Simulation summary

Task: estimate the r²SCAN+rVV10 result for a (001)-oriented surface of stannite-type Cu$_{2}$ZnSiTe$_{4}$.
Answer: H$_{2}$O adsorption energy with the functional used in this calculation -0.46 eV

Q: What does DFT (r2SCAN) give for the (010) surface of SrTeO4 [Pbcn]?
A: The H$_{2}$O adsorption energy with the functional used in this calculation is -0.98 eV.